Simulation summary

Crystal & Symmetry & System & experiment & Method & Remark & Result \\
\hline
MoO$_3$ & - & free-standing 2D crystal, in-plane ε$_{xx}$ = ε$_{yy}$ = +2% & - & HSE06@PBE & - & calculated energy gap 3.55 eV \\
tetragonal rutile SnO$_2$ & - & ε_[001] = -3%, uniaxial & - & PBEsol & - & uniaxial stress σ (positive in tension) -9.705 GPa \\
BeAl2P2S & P-6m2 & - & - & PBE & without LO-TO splitting & highest phonon wavenumber at q = 0 (without LO–TO splitting) 878 1/cm \\
K$_2$TiWO$_6$ & P4/mmm & - & - & SevenNet-0 (machine-learned potential) & - & cell volume per atom 12.6 Å³ per atom \\
ordered Mg$_{0.5}$Zn$_{0.5}$O & Cmmm & - & - & rigid-ion Morse (force field) & - & cell volume per atom 12.4 Å³ per atom \\
MnFe$_3$ & P$\bar{6}$m2 & - & - & PBE & doubtful: it includes the strain energy of another functional's geometry & enthalpy of formation 0.09 eV atom⁻¹ \\
NbP & I4$_1$md & ε_[110] = +0.8%, uniaxial & - & PBEsol & - & E(ε) − E(0) 1.156 meV per atom; uniaxial stress σ (positive in tension) 3.192 GPa \\
FeSi-type PtAl & - & - & - & SevenNet-l3i5 (machine-learned potential) & - & cell volume per atom 14.9 Å³ per atom \\
K$_6$HgTe$_4$ & P6$_3$mc & - & - & PBE & - & volumetric mass density 3.414 g/cm³; mean NN distance 3.257 Å; unit-cell parameter a 11.18 Å; unit-cell parameter c 8.501 Å; Hg-site bond length averaged over the 4 nearest neighbours 2.931 Å \\
HfSSe & P3m1 & shear strain of +1.5% between the [0001] and [1$\bar{1}$00] directions & - & HSE06@PBE & - & calculated smallest direct gap 2.531 eV \\
HfWN$_2$ & P$\bar{6}$m2 & -1.2% biaxial strain parallel to (0001) & - & SevenNet-0 (machine-learned potential) & - & E(ε) − E(0) 5.604 meV per atom; mean in-plane stress σ$_∥$ (positive = tensile) -7.831 GPa \\
ordered Sc$_{0.5}$Ga$_{0.5}$N & Cm & -0.75% biaxial strain parallel to (001) & - & LDA & - & maximum first-shell Sc–neighbour separation r$_{max}$ 2.128 Å; relative change in the (001) interplanar spacing 0.537 % \\
ordered PbZr$_{0.6}$Ti$_{0.4}$O$_3$ & R3m & -2.4% biaxial strain parallel to (0001) & - & PBE & - & relative change in the (0001) interplanar spacing 1.741 % \\
CaSc$_2$Ge$_2$ & P4mm & - & - & PET-OMAD-S (machine-learned potential) & - & enthalpy of formation -0.44 eV atom⁻¹ \\
FeB-type TiB & - & - & - & WC+SOC & - & DOS within ~0.4 eV of E$_F$ 0.534 states/eV per atom \\
LiMnPO$_4$ & Pnma & ε_[001] = -1.5%, uniaxial & - & PET-OMat-S (machine-learned potential) & not the ground state & E(ε) − E(0) 1.053 meV per atom; uniaxial stress σ (positive in tension) -2.007 GPa \\
demicheleite-(I) (BiSI) & Pnma & - & - & r²SCAN+D4 & - & lowest q = 0 optical phonon frequency ν$_{opt}$ (minus sign if imaginary) 25.23 1/cm; orientationally averaged electronic relative permittivity ε$_r$,∞ 8.366; zero-frequency electronic refractive index (directional average) 2.892 \\
MnZn3 & Pm-3m & - & - & PBE & not the ground state & total magnetic moment per atom 0.66 μB/atom \\
GeSi2N4 & Pm & +1% biaxial strain in the (100) plane & - & RPBE & - & m$_e$* 0.40 mₑ \\
HfTaZr$_2$Si$_4$ & Pmmm & - & - & PBE & - & DOS within ~0.2 eV of E$_F$ 0.495 states/eV per atom \\
Ti$_8$CN$_3$ & C222 & +2% biaxial strain parallel to (001) & - & PBEsol & - & cell volume per atom 12.8 Å³ per atom \\
Zn3S2Se & Imm2 & -1% biaxial strain in the (010) plane & - & revPBE & - & cell volume per atom 21.5 Å³ per atom \\
ordered Zr$_{0.5}$Ti$_{0.5}$N & R$\bar{3}$m & - & - & r²SCAN & - & DOS within ~0.2 eV of E$_F$ 0.392 states/eV per atom; average band velocity magnitude at E$_F$ 6.826 10⁵ m/s \\
HfSnS3O & Cm & - & - & HSE06@PBE & - & calculated smallest direct gap 1.424 eV \\
Al$_2$Se$_2$Te & - & free-standing 2D crystal & - & LDA & doubtful & work function 5.19 eV \\
CoB & Cmcm & - & - & r²SCAN & - & lowest q = 0 optical phonon frequency ν$_{opt}$ (minus sign if imaginary) 193.2 1/cm \\
NbWHf2O8 & Pm & on the lattice of NbWTi2O8 & - & vdW-DF & - & DOS within ~0.4 eV of E$_F$ 0.314 states/eV per atom \\
VCoSi & F$\bar{4}$3m & ε_[001] = +1%, uniaxial & - & revPBE & - & calculated smallest direct gap 1.013 eV \\
NiAl$_2$ & Fm$\bar{3}$m & at the lattice parameters of AuAl$_2$ & - & PBEsol & - & mean NN distance 2.598 Å; Ni-site bond length averaged over the 8 nearest neighbours 2.598 Å \\
3R-MoS$_2$ & R3m & - & - & HSE06@PBE & - & calculated smallest direct gap 2.333 eV \\
YAlO3 & R32 & at 8 GPa & YAlO3 (orthorhombic, Pnma): density 5.35 g/cm³ (single crystal, undoped) & PBEsol & - & unit-cell parameter a 5.285 Å; unit-cell parameter c 13.46 Å; volumetric mass density 5.015 g/cm³; mean NN distance 1.978 Å; d$_{min}$(Y–first shell) 2.107 Å; maximum first-shell Y–neighbour separation r$_{max}$ 2.359 Å \\
ordered W$_{0.25}$Mo$_{0.75}$S$_2$ & Pmm2 & +1.6% biaxial strain parallel to (001) & - & HSE06@PBE & - & calculated smallest direct gap 1.999 eV \\